Mg2AgBi (P4/mmm) was studied in r2SCAN, where its Mg–Ag nearest-neighbor distance equals 3.11 angstrom and its Mg–Bi nearest-neighbor distance equals 3.11 angstrom.